ScMn3FeIr5 intermetallic (space group I4_1md) | DFT-r2SCAN | energy above the convex hull of competing phases 94 meV/atom | cohesive energy per atom 5.85 eV atom⁻¹
MnPS4 (space group C2/m) | r2SCAN+rVV10 | ΔHf -0.54 eV atom⁻¹